DFT results

At the r²SCAN level, Sc4La4Ge4CN (Cmmm) (ε_[100] = +1.6%, uniaxial) shows an electronic density of states near the Fermi level (within about 0.4 eV) of 0.492 states/eV per atom, a ΔE vs. the undeformed cell of 3.128 meV per atom and a stress along the uniaxial loading direction (positive for tension) of 2.819 GPa.
At the BEEF-vdW level, CuPt6Cr (P4/mmm) (ordered P4/mmm structure with 33% unlike-atom pairs) shows an electronic density of states near the Fermi level (within about 0.4 eV) of 1.031 states/eV per atom, a spin polarization around the Fermi energy of 25.53 % and a largest local spin magnetic moment μ_spin of 2.289 Bohr magnetons.
At the r2SCAN+SOC level, HfTi3SiC2 (Cmcm) shows an electronic density of states near the Fermi level (within about 0.4 eV) of 0.434 states/eV per atom.
At the PBEsol level, Ni3V (R-3m) (remark: doubtful: the average over energy may be far from the value at the Fermi level itself, and can even change the other way) shows an electronic density of states near the Fermi level (within about 0.4 eV) of 1.111 states/eV per atom.
According to PBEsol, FeCaSrBaO6 (P4_2/mmc) has an electronic density of states near the Fermi level (within about 0.4 eV) of 0.490 states/eV per atom, a spin polarization around the Fermi energy of -43.49 %, a frequency of the highest optical mode at Γ in the computed cell of 725.9 cm-1, a largest local spin magnetic moment μ_spin of 2.209 Bohr magnetons and an energy relative to the ordered F-43m structure of -1.425 meV per atom.
According to r²SCAN, PbSnCu8Pt6 (P-1) (-0.5% isotropic strain within the (001) plane) has an electronic density of states near the Fermi level (within about 0.4 eV) of 0.321 states/eV per atom, a ΔE vs. the undeformed cell of 0.516 meV per atom and a mean in-plane stress σ_∥ (positive = tensile) of -1.109 GPa.
At the EV93 level, ZnCoSr3O6 (R-3c) (without spin polarization) shows an electronic density of states near the Fermi level (within about 0.4 eV) of 0.627 states/eV per atom.
According to PBEsol, VSiC2 (P3m1) (ε_[11-20] = -1%, uniaxial) has an electronic density of states near the Fermi level (within about 0.4 eV) of 0.370 states/eV per atom, a ΔE vs. the undeformed cell of 1.066 meV per atom and a stress along the uniaxial loading direction (positive for tension) of -3.238 GPa.
At the optB88-vdW level, W3TaSe8 (Pmm2) shows an electronic density of states near the Fermi level (within about 0.4 eV) of 0.283 states/eV per atom.
According to r2SCAN+rVV10, Ni6Ru4Co3Fe (Pm) has an electronic density of states near the Fermi level (within about 0.4 eV) of 1.162 states/eV per atom, a spin polarization around the Fermi energy of -30.22 % and a largest local spin magnetic moment μ_spin of 3.046 Bohr magnetons.
At the r²SCAN level, Al9Fe2 (P2_1/c) shows an electronic density of states near the Fermi level (within about 0.4 eV) of 0.437 states/eV per atom.
At the PBEsol level, Zr4GaB (P4/mcc) (at 10 GPa) shows an electronic density of states near the Fermi level (within about 0.4 eV) of 0.970 states/eV per atom.
According to PBEsol, CrPd4Au3 (I4/mmm) (spins alternating (110) planes) has an electronic density of states near the Fermi level (within about 0.4 eV) of 0.815 states/eV per atom, a largest local spin magnetic moment μ_spin of 3.039 Bohr magnetons and a total energy with respect to the ferromagnetically initialized calculation of -19.22 meV per Cr atom.
At the LDA level, HfNb3O8 (Pmmm) (ε_[100] = +2%, uniaxial) shows an electronic density of states near the Fermi level (within about 0.4 eV) of 0.518 states/eV per atom.
According to PBEsol, Zn4IrCr (C2/m) (remark: not the ground state) has an electronic density of states near the Fermi level (within about 0.4 eV) of 0.444 states/eV per atom, a Hill shear modulus of 79.62 GPa, a Young's modulus (Voigt–Reuss–Hill average) of 203.6 GPa, a frequency of the highest optical mode at Γ in the computed cell of 261.7 cm-1, a largest local spin magnetic moment μ_spin of 3.053 Bohr magnetons and a VRH Poisson's ratio of 0.278.
According to r²SCAN, Mg2NbZr3C2 (P-3m1) (ordered P3m1 structure with 0% unlike-atom pairs) has an electronic density of states near the Fermi level (within about 0.4 eV) of 0.642 states/eV per atom and a ΔE relative to the P3m1 ordered structure (17% unlike pairs) of 0.626 meV per atom.
According to PBEsol, MoZrSi (Pnma) (+0.75% isotropic strain within the (001) plane) has an electronic density of states near the Fermi level (within about 0.4 eV) of 0.476 states/eV per atom, a ΔE vs. the undeformed cell of 2.021 meV per atom and a mean in-plane stress σ_∥ (positive = tensile) of 2.743 GPa.
According to LDA, tongbaite (Cr3C2) (at a pressure of 3 GPa) has an electronic density of states near the Fermi level (within about 0.4 eV) of 0.693 states/eV per atom.
At the MGGAC level, Cu2Fe (P2_1/m) (remark: not the ground state) shows an electronic density of states near the Fermi level (within about 0.4 eV) of 0.669 states/eV per atom and a largest local spin magnetic moment μ_spin of 2.969 Bohr magnetons.
At the PBEsol level, In6NSb2PAs2 (Cm) (+1.2% isotropic strain within the (001) plane) shows an electronic density of states near the Fermi level (within about 0.4 eV) of 0.151 states/eV per atom, a ΔE vs. the undeformed cell of 1.858 meV per atom and a mean in-plane stress σ_∥ (positive = tensile) of 0.905 GPa.
At the LDA level, TaB12 (Fm-3m) shows an electronic density of states near the Fermi level (within about 0.4 eV) of 0.122 states/eV per atom.
According to r²SCAN, Ga5Sb3S (P6_3/mcm) has an electronic density of states near the Fermi level (within about 0.4 eV) of 0.415 states/eV per atom.
At the PBEsol level, CoMnFe14 (I4/mmm) shows an electronic density of states near the Fermi level (within about 0.4 eV) of 0.982 states/eV per atom, a spin polarization around the Fermi energy of 32.61 % and a largest local spin magnetic moment μ_spin of 2.222 Bohr magnetons.
At the r²SCAN level, LiPdAu3C6N6 (P312) (remark: doubtful: the average over energy may be far from the value at the Fermi level itself, and can even change the other way) shows an electronic density of states near the Fermi level (within about 0.4 eV) of 0.331 states/eV per atom.
At the r²SCAN level, PtMnLaGe2 (I-4m2) (-2% isotropic strain within the (001) plane) shows an electronic density of states near the Fermi level (within about 0.4 eV) of 0.387 states/eV per atom, a largest local spin magnetic moment μ_spin of 3.926 Bohr magnetons, a ΔE vs. the undeformed cell of 9.070 meV per atom and a mean in-plane stress σ_∥ (positive = tensile) of -3.837 GPa.
At the r²SCAN level, ZrMn2Al5 (I4/mmm) shows an electronic density of states near the Fermi level (within about 0.4 eV) of 0.384 states/eV per atom and a largest local spin magnetic moment μ_spin of 2.971 Bohr magnetons.
According to r2SCAN-L, GaIn2As3 (C2/m) (at a pressure of 2 GPa) has an electronic density of states near the Fermi level (within about 0.4 eV) of 0.302 states/eV per atom.
At the r2SCAN+rVV10 level, Co4SiGe (Pmn21) shows an electronic density of states near the Fermi level (within about 0.4 eV) of 0.703 states/eV per atom, a spin polarization around the Fermi energy of -38.92 % and a largest local spin magnetic moment μ_spin of 1.140 Bohr magnetons.
At the AM05 level, Ni6GaAl5 (Cmmm) shows an electronic density of states near the Fermi level (within about 0.4 eV) of 0.443 states/eV per atom.
According to PBEsol, Co13Ti3 (P-6m2) has an electronic density of states near the Fermi level (within about 0.4 eV) of 1.147 states/eV per atom, a spin polarization around the Fermi energy of -38.66 % and a largest local spin magnetic moment μ_spin of 1.574 Bohr magnetons.
At the HSE06 level, WCrSi4C6 (P3m1) (+0.8% biaxial strain in the (0001) plane) shows an electronic density of states near the Fermi level (within about 0.4 eV) of 0.134 states/eV per atom, a spin polarization around the Fermi energy of 19.51 % and a largest local spin magnetic moment μ_spin of 2.378 Bohr magnetons.
At the r²SCAN level, Ru4YSi6 (I-42m) ([110] axis strained by -4.5%, remaining dimensions unchanged) shows an electronic density of states near the Fermi level (within about 0.4 eV) of 0.319 states/eV per atom, a ΔE vs. the undeformed cell of 31.37 meV per atom and a stress along the uniaxial loading direction (positive for tension) of -14.52 GPa.